DFT results

Formula	Case	Method	Remark	Result
sublimation 1/2 Zr2(C6H18N4Si)2(NMe2)4(s) → ZrC10H30N6Si(g) (C6H18N4Si has SMILES CN(C)[Si]([N-2])(N(C)C)N(C)C)	molecular solid, C2/c, 2 f.u. per primitive cell	rev-vdW-DF2	this method missed its lab check on differences between like compounds; probably too high, as the crystal has no thermal expansion or disorder	sublimation entropy at 298 K and 1 bar 272 J/(mol K)
non-crystalline Al₂O₃	reaction Al-O + NH3 → Al-NH2 + H-O of one molecule with one Al-O bond, at one 1.75 Å bond picked for a low product, with the attacked Al bonded to 4 O, and the leaving O to 2 Al at an angle of 141° to the bond, in the product	r²SCAN+rVV10	a learned potential made the glass; other bonds change too; the molecule splits at another bond first; the attacked bond doesn't fully break	distance from the attacked Al to the leaving O 1.84 Å; distance from the attacked Al to the molecule's N 1.87 Å; distance from the molecule's N to the transferred H 3.87 Å; distance from the leaving O to the transferred H 0.98 Å